Computed values

| crystal | space group | system | functional | remark | result |
|---|---|---|---|---|---|
| ordered Ga0.5Al0.5As | Cm, #8 | biaxially strained by +1.6% in the (100) plane, cell otherwise fixed | PBEsol | - | harmonic mean of the directional hole effective masses 0.167 m0; half-trace of the in-plane stress tensor (compression negative) 2.644 GPa |
| ordered Cd0.5Hg0.5S | P-4m2, #115 | - | PET-OMat-S (machine-learned potential) | - | bulk modulus K 51 GPa |
| ordered AlP0.25As0.75 | Cm, #8 | - | SevenNet-l3i5 (machine-learned potential) | without LO-TO splitting | highest Γ-point phonon frequency 392 cm⁻¹ |
| MgRuP2 | R3m, #160 | - | PBE | doubtful: the average over energy may be far from the value at the Fermi level itself, and can even change the other way | average DOS within approximately ±0.2 eV of the Fermi level 0.858 states/eV per atom |